{"compound": "amorphous InGaO_x (In/Ga = 1/2)", "system": "Ga atom (bonded to 4 O at 1.82 to 1.84 Å), melt-quench model no. 8, without defects", "method": "HSE06 on r²SCAN geometries", "remark": "such values missed their lab check; a learned potential made the glass", "⁷¹Ga C_Q [MHz]": -9.2}
{"compound": "zinc-blende indium phosphide", "space_group": "F4̄3m, cubic", "system": "As interstitial (Asᵢ), 1 × 10²⁰ cm⁻³ neutral defects, each with 1 unpaired spin", "method": "r²SCAN + T-matrix and Boltzmann transport", "remark": "this method missed its lab check; leaves out scattering by the defect's spin or reorientation; its structure depends on the supercell's size", "loss of lattice thermal conductivity (LTC) at 300 K [%]": 75, "increase in inverse thermal conductivity at 300 K [m K/kW]": 46}
{"compound": "low quartz (silica)", "system": "Ge–S complex (Ge_{Si}–S_{O}), charge -1, spin 1/2, about C1 symmetry, nucleus: O with 1 Si at 1.59 Å and 1 Ge at 1.84 Å, 1.84 Å from the atom with the most spin", "method": "r²SCAN on HSE06 geometries", "remark": "a lower, rearranged state exists; in a test radical the isotropic part was over 25% off the all-electron value", "isotropic hyperfine interaction with the oxygen-17 nucleus [MHz]": -132, "¹⁷O anisotropic HFCC A_aniso (A∥ = A_iso + 2A_aniso) [MHz]": -24.9}
{"compound": "cleavage of SiH₂(SiH₃)-H at the Si-H bond by HF₂⁻ in the presence of NH₄⁺ in aqueous solution, as a model of silicon", "system": "explicit solvation by 3 extra waters, 1 molar etchant in preassociated form, associative channel", "method": "ωB97M-V/SMD//B3LYP-D4", "remark": "this method missed its lab check", "gas-phase electronic contribution to the activation free energy at 25 °C [kJ mol⁻¹]": 19.8, "continuum solvation component of the Gibbs free energy barrier at 25 °C [kJ mol⁻¹]": 11.1, "ZPE contribution to ΔG‡ at 25 °C [kJ mol⁻¹]": 0.5, "thermal enthalpy correction to ΔG‡ (excluding ZPE) at 25 °C [kJ mol⁻¹]": 1.3, "−TΔ‡S (25 °C) [kJ mol⁻¹]": 43.3}
{"compound": "beta-Ga₂O₃ (010) (clean surface)", "system": "N atom (in C2H6N; bonded to 2 C, and to Ga of the surface) of reacted SiH(NMe2)3 (split into C4H12N2Si (on Ga and O), H (on Ga) and C2H6N (on Ga)), surface coverage 0.73 nm⁻²", "method": "HSE06 ΔSCF on r²SCAN+rVV10 geometries", "remark": "its lab check passed, but had no case like this; the surface is metastable, as it has a lower form; other products may be lower", "N 1s BE (vs. E_vac of the adsorbate-free surface, one-point calibration to experiment) [eV]": 403.57}
{"compound": "MFM capacitor at V = 0 (film: Pca21 ZrO₂ (001), both electrodes: TiN (111) with Ti termination)", "system": "8 cation planes thick, rock-salt TiN strained to fit the film, abrupt single-domain model, polarization counted from cubic fluorite, with 1/2 O added for each outermost cation at its top interface, at the top electrode", "method": "r²SCAN+rVV10", "remark": "this method missed its lab check; a band edge is near the Fermi level in r2SCAN+rVV10, so carriers may spill into the film; electrons in the film probably pin an interface's barrier; includes any change in the interface's bonding", "n-type SBH difference between polarization states (away from minus toward the electrode) [eV]": 0.19}
{"compound": "surface reaction H₂O(ads) → OH(ads) + H(ads) on Cp-covered Ru(0001) (1.9 Cp nm⁻²)", "system": "A = 1.59 nm²", "method": "harmonic transition-state theory on r²SCAN+rVV10//rev-vdW-DF2", "remark": "the same calculation in rev-vdW-DF2 missed its lab check on clean surfaces' barriers; any barrier to entering the layer is left out", "base-10 logarithm of the reaction probability per incident gas molecule at 300 °C, if not blocked by the layer": -1.9}
{"compound": "reaction of gaseous MoBr₄ with 12 SiH₂Cl₂(g) to give solid MoSi₂, 8 SiHCl₃(g), 2 SiBr₂(g) and 8 H₂(g)", "method": "r²SCAN+rVV10//rev-vdW-DF2", "remark": "this method missed its lab check, putting depositions too far uphill", "electronic contribution to the reaction energy [eV]": -0.83, "reaction free energy at 200 °C with each gas at 1 bar [eV]": -3.34, "reaction free energy at 300 °C with each gas at 1 bar [eV]": -3.78, "reaction free energy at 400 °C with each gas at 1 bar [eV]": -4.24}
{"compound": "gaseous AlH(OiPr)", "system": "name: hydrido(isopropoxo)aluminium", "method": "G0W0@ωB97X-D3(BJ)//ωB97X-D3(BJ)", "remark": "not checked against measurements", "binding energy of occupied level 7, counted from the highest, with levels of like energy grouped [eV]": 12.9, "binding energy of occupied level 8, counted from the highest, with levels of like energy grouped [eV]": 13.2, "binding energy of occupied level 9, counted from the highest, with levels of like energy grouped [eV]": 13.8, "binding energy of occupied level 10, counted from the highest, with levels of like energy grouped [eV]": 13.9, "binding energy of occupied level 11, counted from the highest, with levels of like energy grouped [eV]": 14.9, "binding energy of occupied level 12, counted from the highest, with levels of like energy grouped [eV]": 15.5}
{"compound": "alpha-alumina", "space_group": "R3̄c, rhombohedral", "system": "Hf–vacancy complex (Hf_{Al}–V_{O}), charge -2, spin 1/2, about C1 symmetry, nucleus: Al with 6 O at 1.79 to 2.00 Å, 3.0 Å from the atom with the most spin", "method": "PBEsol on HSE06 geometries", "remark": "the isotropic part lacks core polarization", "a_iso(²⁷Al) [MHz]": 30.6, "axial part b of the aluminum-27 hyperfine interaction (A∥ = A_iso + 2b) [MHz]": 0.91}
{"compound": "gaseous Fe(C2Me2)(CO)4", "system": "name: (2-butyne)tetracarbonyliron", "method": "ωB97M-V//ωB97X-D3(BJ)", "remark": "not checked against measurements", "VDE of the anion (dissociated into weakly bound fragments) [eV]": 2.69}
{"compound": "surface reaction ZnI(ads) → Zn(ads) + I(ads) on Cu(111)", "method": "harmonic transition-state theory on rev-vdW-DF2", "remark": "this method missed its lab check on barriers; no saddle was found on the path", "log₁₀(k_−1/s⁻¹), reverse step, per site with θ = 1 for each reacting adsorbate, T = 300 °C": 12.4}
{"compound": "monoclinic zirconia", "system": "C–N complex (C_{O}–N_{O}), charge +3, at a 3-fold site of O, C1 symmetry, atom: the defect's C, with 1 N and 2 Zr as neighbours", "method": "r²SCAN", "highest single-atom vibrational wavenumber with all other atoms frozen [cm-1]": 1549, "second-highest vibrational wavenumber from the single-atom partial Hessian (all other atoms frozen) [cm-1]": 433, "lowest principal Einstein frequency of the atom with the rest of the lattice held fixed [cm-1]": 306}
{"compound": "cobalt", "space_group": "Fm3̄m, cubic", "system": "freestanding 2.94-nm-thick (100)-oriented thin film, thickness of 17 atomic planes", "method": "RPBE on rescaled PBEsol geometries", "remark": "a lower magnetic state may have been missed", "highest atom-resolved magnetic moment [Bohr magnetons]": 1.87, "lowest signed atom-resolved magnetic moment (positive along the largest moment) [Bohr magnetons]": 1.69, "net magnetic moment per 17-atom cell (sum of atomic moments) [Bohr magnetons]": 29.24}
{"compound": "atomic H adsorbed on Al-terminated RuAl(100) precovered with 11.2 CO per nm²", "system": "1.07 nm² cell", "method": "r²SCAN+rVV10//rev-vdW-DF2", "remark": "the same calculation in rev-vdW-DF2 missed its lab check on clean surfaces; an adsorbed state may be short-lived", "reaction energy of formation from gaseous H₂ [eV]": -0.31, "change in adsorption energy relative to the clean surface (positive = weaker binding) [eV]": -0.21}
{"compound": "wurtzite GaN", "space_group": "P63mc", "system": "Tc on Ga's site, charge +2, spin 1, about C3v symmetry, nucleus: N with 1 Tc at 1.90 Å and 3 Ga at 2.02 to 2.04 Å, 1.9 Å from the atom with the most spin, mean of 3 alike", "method": "DD-PBE0 on HSE06 geometries", "a_iso(¹⁴N) [MHz]": -1.25, "¹⁴N dipolar HFCC A_dip (A∥ = A_iso + 2A_dip) [MHz]": -1.43, "¹⁴N nuclear quadrupole coupling constant [MHz]": 0.55, "net spin within the atom's Voronoi cell [electrons]": 0.077}
{"compound": "amorphous GaZnO_x (Ga/Zn = 1/5)", "system": "O atom (neighbours Ga at 1.82 Å (which has 4 O), Zn at 1.94 Å (4 O), Zn at 1.96 Å (4 O)), no defects, quench #7, broadening = 1 eV, energy calibrated to expt. ZnO peak", "method": "r²SCAN with a full core hole", "remark": "not checked against measurements; a learned potential made the glass", "O K-edge XANES peak height (absolute cross section, peak 1 of 4) [Mb]": 0.89, "X-ray absorption cross-section σ at the 2nd of 4 O K-edge peaks [Mb]": 1.05, "oxygen K-edge X-ray absorption cross section at peak 3 of 4 [Mb]": 0.41, "σ_peak (O K-edge, peak 4 of 4) [Mb]": 0.38}
{"compound": "wurtzite beryllium oxide", "system": "Se-for-O substitution (Se_{O}), each chemical potential set to the energy per atom of the pure element", "method": "HSE06", "remark": "not checked against measurements", "defect formation energy at the valence band maximum (q = -2) [eV]": 26.05}
{"compound": "Co/Si-terminated CoSi(100) with one Co atom 0.9 Å below the surface replaced by Zr", "system": "Zr moves off-site on relaxation", "method": "rev-vdW-DF2", "remark": "this method missed its lab check on pure metals; run without spin, though it may be magnetic; a host atom moved far off its site", "solute segregation energy (zero at the corresponding site 4.3 Å deep, negative where this site is more stable) [eV]": -3.11}
{"compound": "Ba/Nb-codoped HfO₂ in the antipolar Pbca phase, 3.12 cation% Ba and 6.25 cation% Nb", "system": "fully relaxed, single Hf₂₉Nb₂BaO₆₄ SQS", "method": "r²SCAN", "remark": "not checked against measurements", "total energy relative to the ferroelectric orthorhombic phase (Pca21) [meV per formula unit]": -16.3}
{"compound": "monoclinic hafnium oxide", "system": "Ti–Zr complex (Ti_{Hf}–Zr_{Hf}), charge -2, spin 1, about C1 symmetry, nucleus: Hf with 7 O at 2.05 to 2.25 Å, 4.02 Å from the atom with the most spin", "method": "HSE06", "net spin within the atom's Voronoi cell [electrons]": 0.004, "atomic d spin population ρ_d (PAW sphere) [electrons]": 0.004}
{"compound": "HF₂⁻-induced Si–Si cleavage of SiH(SiH₃)₂-SiH₃ in water (cluster model for Si)", "system": "1 explicit waters beyond the reactants, c(etchant) = 1 mol/L, associative", "method": "LC-ωPBE-D3(BJ)/SMD//B3LYP-D4", "remark": "this method missed its lab check; no saddle was found, so a constrained structure stands in for it; with so few waters the separated reactants lie too high, so the etchant seems too reactive", "ΔG‡ of TS2 (Si–Si scission, 25 °C) measured from the separated reactants [kJ mol⁻¹]": 140.0}
{"compound": "H at an interstitial site near the interface between (001)-oriented bixbyite In₂O₃ and an amorphous Al₂O₃ overlayer", "system": "bixbyite In₂O₃, 2.1 Å from interface 1, O CN = 1 at q = +1, In CN = 1 at q = -1", "method": "TASK", "remark": "one site in one model; one charge is only metastable; not converged with the cell's size; its depth differs with its charge; the same calculation in HSE06 missed its lab check", "position of the +1/-1 defect level above the bixbyite In₂O₃ valence band maximum [eV]": 3.16}
{"compound": "cubic yttrium oxide", "system": "Sᵢ diffusion, path: the lowest for long-range travel, charge +2", "method": "r²SCAN", "remark": "not checked against measurements", "barrier height for migration [eV]": 1.27, "ΔV_m (> 0 if the migration barrier rises under compression) [Å3]": -1.2, "dE_m/dε for in-plane biaxial strain, (001) plane (ε > 0 in tension, min. over orientations) [meV/%]": -60, "strain derivative of the migration barrier for biaxial strain in the (001) plane (tensile positive), maximum over orientations [meV/%]": 119, "minimum strain derivative of the migration barrier over orientations, uniaxial stress along [110] (tensile strain positive) [meV/%]": -101, "max. dE_m/dε over orientations (uniaxial stress ∥ [110], tensile ε > 0) [meV/%]": 79}
{"compound": "amorphous GaZnO_x (Ga/Zn = 5/1)", "system": "O atom (bonded to 3 Ga; 3.08 Å from the defect) at an O vacancy with one H 3.9 Å away (charge -1; as H on metal; the missing O was bonded to 2 Ga and 2 Zn; the metals nearest to the vacant site are Ga at 1.4 Å, Ga at 1.7 Å, Ga at 2.1 Å, Ga at 3.0 Å and Ga at 3.6 Å)", "method": "r²SCAN", "remark": "not checked against measurements; a learned potential made the glass; metals trap two of the electrons; without the cell's charged background, about 0.2 eV higher per unit of positive charge; with the core hole its sign may differ", "O 1s binding energy shift in the initial-state approximation, relative to the O mean in the pristine film [eV]": -0.01, "change in the atom's initial-state O 1s binding energy on introducing the defect [eV]": -0.40}
{"compound": "product adduct in the gas-phase ligand-exchange reaction of InHF₂ with AlH₃ to give InH₂F and AlH₂F", "system": "singlet spin state", "method": "ωB97X-D3(BJ)", "S − ΣS(free reactants) at 298 K, 1 bar [J/(mol K)]": -143.0, "In–Al bond length (additional bond between the reactants) [angstrom]": 2.90, "Mayer bond order (MBO) of the additional In–Al bond linking the reactants": 0.18, "In–H bond length (additional bond between the reactants) [angstrom]": 1.89, "Mayer bond order (MBO) of the additional In–H bond linking the reactants": 0.46, "F–Al bond length (additional bond between the reactants) [angstrom]": 1.75}
{"compound": "amorphous In-Ga-Zn oxide (In:Ga:Zn = 2:1:3)", "system": "O atom (bonded to 1 In, 1 Ga and 1 Zn; 3.04 Å from the defect) at an O vacancy (charge +2; the missing O was bonded to 2 Ga and 2 Zn; nearest metals Ga at 2.1 Å, Zn at 2.2 Å, Zn at 2.4 Å, Ga at 2.4 Å and Zn at 3.2 Å)", "method": "LAK on r²SCAN geometries", "remark": "such values missed their lab check; a learned potential made the glass", "¹⁷O QCC (C_Q) [MHz]": 5.10}
{"compound": "amorphous GaZnO_x (Ga/Zn = 1/1)", "system": "Ga atom (with a share of the trapped electrons; neighbours O at 1.89 and 1.96 Å; H at 1.64 Å; nearest metal Ga at 2.49 Å; 1.23 Å from the defect) at an O vacancy holding one H (charge -1; as H on metal; the missing O was bonded to 2 Ga and 1 Zn; nearest metals Ga at 1.2 Å, Ga at 1.8 Å, Zn at 2.1 Å, Ga at 3.4 Å and Ga at 3.7 Å)", "method": "HSE06 ΔSCF on r²SCAN geometries", "remark": "not checked against measurements; a learned potential made the glass; metals trap two of the electrons; without the cell's charged background, about 0.2 eV higher per unit of positive charge", "Ga 2p BE shift vs. mean Ga BE of the defect-free film [eV]": -0.24}
{"compound": "layered hexagonal AlN (layers constrained to be planar) doped with 6.25% Ca on the cation sublattice and charge-compensated by 2.08% vacancies on the N sublattice", "system": "fully relaxed, single Al₄₅Ca₃N₄₇ SQS", "method": "LDA", "remark": "not checked against measurements", "energy relative to the wurtzite phase [meV per formula unit]": 142.8}
{"compound": "P_W in free-standing monolayer 2H-WS₂", "method": "HSE06", "remark": "such sites, shapes and spins missed their lab check", "nearest-neighbour P–S distance in charge state +1 [angstrom]": 2.18, "Bader charge on P (q = +1) [e]": 0.81, "overall spin moment when the charge is 0 [Bohr magnetons]": 1, "nearest-neighbour P–S distance in charge state 0 [angstrom]": 2.19, "Bader charge on P (q = 0) [e]": 0.79, "overall spin moment when the charge is -1 [Bohr magnetons]": 0.0}
{"compound": "a-In–Ga–Zn–O with cation ratio In:Ga:Zn = 1:1:4", "system": "O atom (bonded to 1 In, 1 Ga and 2 Zn; 2.32 Å from the defect) at an O vacancy holding one H (charge -1; as H on metal; the missing O was bonded to 2 Ga and 2 Zn; nearest metals Zn at 1.3 Å, Ga at 1.9 Å, Ga at 2.4 Å, Zn at 2.5 Å and Zn at 2.9 Å)", "method": "r²SCAN", "remark": "such values missed their lab check; a learned potential made the glass; metals trap two of the electrons, and in HSE06 such forms are almost never as stable as charge +1", "¹⁷O QCC (C_Q) [MHz]": -2.11, "electric field gradient asymmetry parameter": 0.74}
{"compound": "β-Si₃N₄(0001) with surface group densities of 6.0 nm⁻² for NH₂ and 6.0 nm⁻² for NH", "system": "etch step (*N)2(*NH)ZrF + HF(g) → (*N)2ZrF2···*NH2 (HF adding across the Zr-N back bond (to *NH); Zr in place of the reacting Si atom; the site also has a dative bond to *NH), in-plane cell area of 1.50 nm²", "method": "HSE06-D3(BJ)//r²SCAN+rVV10", "remark": "r2SCAN+rVV10 missed its lab check on barriers", "activation barrier relative to the adsorbed reactants [eV]": 0.65, "transition state energy E_TS referenced to the free reactants [eV]": -0.05, "reverse barrier height [eV]": 1.53, "effective barrier (largest energy rise from an earlier to a later state along the pathway) [eV]": 0.65}